Calculated properties

DFT (PBEsol) gives WRuSi (F-43m, No. 216) an enthalpy of formation of -0.18 eV/atom.

optB88-vdW gives TaVN2 (P-6m2) (P-6m2 order with 100% unlike pairs) an average volume per atom of 11.4 Å3/atom.

PBE+rVV10L predicts that Zr2GaS3 (P-3m1, No. 164) (pressurized to 0.5 GPa) has a calculated band gap of 0.00 eV.

PET-OMat-S (machine-learned potential) predicts that PbSi7C8 (R3m, No. 160) ((0001) plane strained biaxially by -0.5%) has an average volume per atom of 11.3 Å3/atom.

DFT (PBEsol) predicts that In2NAs (R3m, No. 160) ((0001) plane strained biaxially by -2%) has a density of states within about 0.2 eV of the Fermi energy of 0.212 states/eV per atom and an average vF of 3.686 10⁵ m/s.

DFT (PBE) gives Cs2KInI6 (Fm-3m) (remark: doubtful) a directionally averaged hole effective mass (harmonic mean) of 1.224 m0.

HSE06@PBE gives a sheet of ZrSSe a calculated band gap of 1.50 eV.

DFT (PBE) gives Sc5N4P (C2/m, No. 12) (under uniaxial strain of -1.5% in the [010] direction) an a-axis length of 10.96 Å, a length of lattice vector b of 3.193 Å, a lattice parameter c of 8.432 Å, a ρ of 4.000 g/cc, an average nearest-neighbor distance ⟨dNN⟩ of 2.238 Å and a shortest P–X distance (X in the first shell) of 2.544 Å.